An atomically thin sheet of PtSeTe (space group P-3m1, trigonal) (2 monolayers) was studied in LDA, where its E_vac − E_F equals 5.3 eV.
Within HSE06+D3, InAl2Se3 (space group C2/m, monoclinic) is found to have a volume per atom of 27 Å³/atom.
Within MACE-MPA-0 (machine-learned potential), GaPbIO6 (space group P312, trigonal) is found to have a volume per atom of 15 Å³/atom.
CsKAcBiTe4 (space group P2/m, monoclinic) was studied in BEEF-vdW, where its bulk modulus B equals 23 GPa.
Within HSE06, a (110)-oriented Y2NiIn surface (space group P4/mmm, tetragonal) (slab thickness = 12.0 Å) (remark: doubtful: it includes the strain energy of another functional's geometry) is found to have a specific surface energy of 1.0 J/m2.
Within r2SCAN, a (11-20)-oriented ordered Cd0.75Hg0.25Te surface (space group P3m1, trigonal) (slab thickness = 6.9 Å) is found to have an electron affinity (EA) of 3.7 eV.
a (001)-oriented Ti3Rh surface (space group Cmcm, orthorhombic) (slab thickness = 13.1 Å) was studied in HSE06 (remark: doubtful: it includes the strain energy of another functional's geometry), where its specific surface energy equals 2.3 J/m2.
An atomically thin sheet of Ni5SiSe2 (space group I4/mmm, tetragonal) (1-layer-thick film) was studied in LDA, where its E_vac − E_F equals 4.8 eV.
MgLa2Zn3Al4 (space group C222) was studied in HSE06, where its average DOS within approximately ±0.4 eV of the Fermi level equals 0.273 states/eV per atom.
Rb2PbCd2Se4 (space group C2/m, monoclinic) was studied in PET-OMAD-S+D3(BJ) (machine-learned potential), where its Voigt–Reuss–Hill shear modulus equals 16.46 GPa, its Young's modulus (Voigt–Reuss–Hill average) equals 41.78 GPa, its ν (Hill average) equals 0.269, its longitudinal wave velocity of the polycrystalline aggregate equals 2.958 km s⁻¹, its transverse acoustic velocity v_T in polycrystalline form equals 1.662 km s⁻¹ and its Θ_D (elastic) equals 180.4 K.
Within PBEsol, Cs2MgCdSbAs (space group I212121) is found to have a bulk modulus B of 19 GPa.
Within r2SCAN+rVV10, an atomically thin sheet of FeNiTe (space group P-3m1, trigonal) (2 monolayers) (remark: doubtful) is found to have an energy of cleavage of 0.5 J/m2.